We ran DFT (PBEsol) on a neutral O vacancy (site 1 of 2) in BaTiO3 (Amm2) (under -2.4% of biaxial strain in the (001) plane, 30-atom cell) (remark: doubtful: the moment doesn't fit the electron count, so bands are partly filled on this k-mesh) and found that its net μ_spin per cell is 1.164 μB and its largest atomic spin magnetic moment is 0.091 μB.
When Bi_{Sn} in Sn2GeSiO8 (C2/m, #12) (1 in every 6 substituted) is calculated with DFT-LDA (remark: doubtful: the moment doesn't fit the electron count, so bands are partly filled on this k-mesh), the net μ_spin per cell is 0.626 μB and the largest atomic spin magnetic moment is 0.135 μB.
We ran WC on Fe_{Al} in AlGa3P4 (P-43m, #215) (1 in every 4 substituted) (remark: doubtful: the moment doesn't fit the electron count, so bands are partly filled on this k-mesh) and found that its net μ_spin per cell is 3.889 μB and its largest atomic spin magnetic moment is 2.724 μB.
We ran DFT (PBEsol) on Cu_{Zn} in CdZnO2 (Pmn21, #31) (1 in every 8 substituted) and found that its net μ_spin per cell is 1.074 μB and its largest atomic spin magnetic moment is 0.573 μB.